When an N atom (bonded to 4 Ti at 1.95 to 2.08 Å; 2.2 Å from the defect's centre; in the electrode's outer plane) at a Ti vacancy (in the electrode's outer plane) in a stack of amorphous SiO₂ sandwiched between TiN(001) electrodes with 1.7 additional O atoms/nm² is calculated with LAK ΔSCF on r2SCAN geometries (remark: atoms' shifts narrowly missed their lab check; one small model of the interface), the core-level N 1s binding-energy shift (relative to the same atom without the defect) is -0.68 eV.
We ran DFT-r2SCAN on La segregated to the coincidence interface between Mo(001) and TiN(001) (interfacial solute density of one atom per 0.79 nm², 8:9 surface cells in coincidence at 45°, TiN side strained by -0.7% and -0.7%) (remark: this method missed its lab check; an idealized interface, with no sites tried inside the TiN) and found that its Rice-Wang change in the work of separation per solute atom (negative if embrittling) (solute on the Mo fracture surface) is -2.38 eV and its change in the work of separation per area (solute on the Mo fracture surface) is -0.48 J/m².
When an Ir-for-Al substitution in ordered AlSb₀.₇₅As₀.₂₅ [P4̄3m, no. 215] (alloy with ordered site occupancies) is calculated with DD-RSH-CAM (remark: a charge may not be stable), the lowest stable charge is -2 e.
We ran PBEsol on HSE06 geometries on a N-for-O substitution complexed with Li at an interstitial site in m-hafnium(IV) oxide (charge +1, spin 1/2, on the O site with 3 Hf at a mean 2.08 Å, about C1 symmetry, nucleus: Hf with 6 O at 2.07 to 2.23 Å, 1 N at 2.15 Å and 1 Li at 2.46 Å, 2.15 Å from the atom with the most spin) (remark: this charge is never the stable one) and found that its net spin on the atom (in its Voronoi cell) is -0.004 electrons.
When MgO(111) fluorinated to 13.1 bridging F per nm², then loaded with 8.7 adsorbed HF per nm² (0.92 nm² surface cell) is calculated with rev-vdW-DF2//r2SCAN+rVV10 (remark: a rebuilt layer, which a real surface needn't reach), the shift of the vacuum level from the unmodified surface (against the potential deep in the slab) is -1.35 eV.
We ran DFT-HSE06 on antisite N on the O sublattice complexed with antisite O on the N sublattice in sinoite (disilicon dinitride oxide) (charge +1, spin 1/2, about C1 symmetry, nucleus: N with 3 Si at 1.71 to 1.73 Å, 2.76 Å from the atom with the most spin) and found that its net p spin on the atom (in its PAW sphere) is 0.024 electrons.
When a C atom (bonded to H and 2 C, and to Rh of the surface; one of 3 alike) of intact adsorbed Pt(MeCp)Me3 on bare Rh(111) (coverage 1.01 per nm²) is calculated with r2SCAN+rVV10 (remark: partly dissociated, with a bond stretched by over 18%), the bond length C-H is 1.08 Å, the shortest bond length C-C is 1.43 Å, the longest bond length C-C is 1.50 Å, the bond length C-Rh (to the surface) is 2.16 Å and the height above the adsorbate-free surface's top heavy atom is 2.3 Å.
We ran r2SCAN on HSE06 geometries on Mn on La's site in hexagonal La2O3 [P-3m1] (charge -1, spin 5/2, about C3v symmetry, nucleus: La with 7 O at 2.39 to 2.73 Å, 5.83 Å from the atom with the most spin, mean of 3 alike) and found that its net spin on the atom (in its Voronoi cell) is 0.001 electrons.
We ran G0W0@ωB97X-D3(BJ)//ωB97X-D3(BJ) on gaseous In(MeCp)Me2 (name: dimethyl(methylcyclopentadienyl)indium) and found that its binding energy of occupied level 1 (counted from the highest, with levels of like energy grouped) is 7.8 eV.
We ran HSE06+D3(BJ) on an extra oxygen atom in an interstitial position near the boundary between HfO₂ (amorphous) and WS₂ (monolayer) (amorphous HfO₂ layer, 3.7 Å away from interface 2, bonded to 2 hafnium atom(s) when the charge is 0 and 4 when it is -2) (remark: one site in one model; its depth differs with its charge; this method missed its lab check) and found that its isotropic O-17 hyperfine coupling of the atom with the most spin (charge state -1) is -48.1 MHz.
We ran rev-vdW-DF2 on substitutional Rh at the Zr site 4.6 Å below the Si-terminated ZrSi₂(021) surface (cell axes ordered c < a < b) and found that its height of Rh above the clean surface's top atoms is -4.70 Å, its displacement of Rh from the lattice site is 0.56 Å, its distance from Rh to the nearest Si is 2.42 Å, its Bader charge of Rh is -0.79 e and its largest displacement of a host atom is 0.19 Å.
We ran r2SCAN+rVV10 on the band of the skeletal bend at Mo bonded to Cl and five O (mixed with the antisymmetric Zr-O stretch of O bonded to Mo and two Zr; one mode per cell) at the reacting site after the step O-H* + MoO2Cl2 → O-MoO2Cl* + HCl on hydroxylated monoclinic ZrO₂(001) (bridging OH density 7.5 nm⁻²) (cell area 1.1 nm²) (remark: not checked against measurements; the product may have lower forms; less sure, as it couples to atoms that were held) and found that its infrared intensity (per cell, field normal to the surface) is 11 km/mol.
When gaseous Si(GeH3)(NMe2)3 (name: tris(dimethylamino)(germyl)silane) is calculated with binary-encounter-Bethe (BEB) theory on G0W0 levels//ωB97X-D3(BJ) (remark: not checked against measurements), the total electron-impact ionization cross section at 10 eV is 0.793 Å², the total electron-impact ionization cross section at 12 eV is 2.15 Å², the total electron-impact ionization cross section at 15 eV is 5.69 Å², the total electron-impact ionization cross section at 20 eV is 13.4 Å², the total electron-impact ionization cross section at 30 eV is 24.4 Å² and the total electron-impact ionization cross section at 50 eV is 32.7 Å².
We ran HSE06 ΔSCF on a Si atom (bonded to 3 C at 1.89 to 1.94 Å and 1 Si at 2.43 Å; 1.5 Å from the defect's centre; 0.7 Å into the 4H-SiC from the interface) at an O vacancy (charge 0; 0.6 Å into the amorphous SiO2 from the interface) in a stack of SiO2 on 4H-SiC(11-20) (remark: atoms' shifts narrowly missed their lab check; one small model of the interface; the frozen core made Si's shifts 12% too large in test molecules) and found that its core-level Si 2p binding-energy shift (relative to the same atom without the defect) is -0.62 eV.
We ran transition-state theory on HSE06-D3(BJ)//r2SCAN+rVV10 with a CCSD(T) cluster correction on the reaction SnCl2(g) + H* → SnHCl2* (insertion in a surface bond) at a surface Ge atom on Ge(001)-(2×1)-H surface (2.56 nm² surface cell) (remark: not checked against measurements; a lower path may exist) and found that its log10 of the rate of crossing the barrier in s⁻¹ (from the gas at 1 Torr, per free site, 300 °C) is -5.8, its log10 of the rate of crossing the barrier in s⁻¹ (from the gas at 1 Torr, per free site, 400 °C) is -4.7, its log10 of the rate of crossing the barrier in s⁻¹ (from the gas at 1 Torr, per free site, 500 °C) is -3.9, its log10 of the rate constant of crossing the barrier in s⁻¹ (from the adsorbed state, 300 °C) is -0.8, its log10 of the rate constant of crossing the barrier in s⁻¹ (from the adsorbed state, 400 °C) is 1.3 and its log10 of the rate constant of crossing the barrier in s⁻¹ (from the adsorbed state, 500 °C) is 2.8.
When a 2H-decorated Si vacancy near the HfO₂/Si(001) interface (interface 1 (HfO₂ on the upper Si(001) face), 3.1 Å into the Si) is calculated with DFT-HSE06 (remark: one site in one model; this method missed its lab check), the isotropic Si-29 hyperfine coupling of the atom with the most spin (charge state +1) is -95.1 MHz.
When the exchange reaction RuF₅(g) + Al(C₂H₅)₃(g) → Ru(C₂H₅)F₄(g) + Al(C₂H₅)₂F(g) is calculated with ωB97M-V//ωB97X-D3(BJ) (remark: not checked against measurements), the reaction enthalpy at 298 K is -334.3 kJ/mol, the Gibbs energy of reaction at 100 °C and 1 bar is -343.3 kJ/mol, the Gibbs energy of reaction at 200 °C and 1 bar is -345.8 kJ/mol, the Gibbs energy of reaction at 300 °C and 1 bar is -348.4 kJ/mol and the Gibbs energy of reaction at 400 °C and 1 bar is -351.1 kJ/mol.
We ran r2SCAN + transition-state theory on an O vacancy holding two H in amorphous Ga-Zn oxide (Ga:Zn = 1:1) (mean over sites) (remark: a learned potential made the glass; not checked against measurements) and found that its log10 of the lowest-barrier hop's rate per second (charge 0, from two H on metals to one H on metal and a hydroxyl, at 100 °C) is -5.4, its log10 of the lowest-barrier hop's rate per second (charge 0, from two H on metals to one H on metal and a hydroxyl, at 250 °C) is -0.1 and its log10 of the lowest-barrier hop's rate per second (charge 0, from two H on metals to one H on metal and a hydroxyl, at 400 °C) is 2.9.
When an O atom (bonded to 1 Zn at 1.94 Å and 3 In at 2.13 to 2.21 Å; 3.2 Å from the defect's centre; 3.0 Å into the amorphous InGaZnO4 from the interface) at an O vacancy with added N (charge -1; 0.1 Å into the amorphous InGaZnO4 from the interface) in a stack of amorphous Al2O3 on amorphous InGaZnO4 is calculated with PBEsol ΔSCF on HSE06 geometries (remark: atoms' shifts narrowly missed their lab check; one small model of the interface; includes a wider rearrangement of the stack), the core-level O 1s binding-energy shift (relative to the same atom without the defect) is -0.19 eV, the initial-state part of the O 1s shift (relative to the same atom without the defect) is -0.15 eV and the final-state (screening) part of the O 1s shift (relative to the same atom without the defect) is -0.04 eV.
We ran r2SCAN molecular dynamics on the recoil ejection of H from the surface of (110)-oriented Si slab with one Si-H bond per top atom, to which 0.8 HCl per nm² is then added (one trajectory with 3.875 eV imparted along the outward normal to the topmost atom, H, held to the surface by 1 H-Si bond, 1.25 nm² surface cell at 0 K) and found that its kinetic energy of the H along the normal (at 2.08 fs) is 2.79 eV, its kinetic energy of the H along the normal (at 4.75 fs) is 1.35 eV, its kinetic energy of the H along the normal (at 8.68 fs) is 0.59 eV and its kinetic energy of the H along the normal (at 14.18 fs) is 0.30 eV.
We ran DFT-HSE06 on tungsten on the hafnium site near the interface of a-HfO₂ on a-SiO₂ (d = 0.3 Å from interface 2 into a-HfO₂, local coordination 7 × O) (remark: one site in one model; not converged with the cell's size; this method missed its lab check) and found that its transition level above valence band of amorphous SiO2 (+1/0) is 3.71 eV and its transition level below conduction band of amorphous SiO2 (+1/0) is 3.76 eV.
When the band of the O-H stretch of OH bonded to Hf and Si (one mode per cell) at the reacting site after the step O-HfCl2(OH)* + H2O → O-HfCl(OH)2* + HCl (earlier: HfCl4 binds at O-H and loses Cl as HCl, then H2O replaces the grafted group's Cl with OH, releasing HCl) on low-cristobalite SiO₂(101) (single-silanol coverage: 4.9 nm⁻²) (cell area 1.6 nm²) is calculated with DFT-PBEsol (remark: not checked against measurements; the product may have lower forms; rough, from few k-points), the infrared intensity (per cell, summed over both in-plane directions) is 160 km/mol.
We ran PW6B95-D3(BJ)//ωB97X-D3(BJ) on the product complex of the gas-phase ligand exchange Mo(CH2CHCH2)4 + Si2H6 → MoH(CH2CHCH2)3 + CH2CHCH2SiH2SiH3 (singlet) (remark: not checked against measurements) and found that its enthalpy at 298 K relative to the separated reactants is -13.9 kJ/mol.
We ran r2SCAN+rVV10 on rev-vdW-DF2 geometries on an ordered monolayer of the amine C10H6F17N (R-NH2 → RNH2*, R = 1H,1H,2H,2H-perfluorodecyl) on bare AlN(101̄0) surface (remark: not checked against measurements; a small difference, which magnifies errors; at one density or more, protons moved, so the layer isn't quite the equation's product) and found that its reaction energy per added molecule (on going from 2.16 to 2.59 per nm², negative if favourable) is -3.3 eV and its reaction energy per added molecule (on going from 2.59 to 3.24 per nm², negative if favourable) is -3.2 eV.